Compound  System  Method  Remark  Work function [eV]
Nb4Te3SSe4  sheet, +3.2% uniaxial strain along a shortest lattice vector  DFT (LDA)  doubtful  5.18
MoReS4  2D form  DFT-r2SCAN  -  4.54
NbSnS4  2D form  DFT (LDA)  -  5.86
TiSSe  2D form  DFT-HSE06  doubtful: the step to a band edge, which was taken from another method's bands, may not hold here  5.21